When Tl(0001) bonded to fluorite-structured PbF2(110) is calculated with r2SCAN+rVV10, the spacing is 3.04 Å.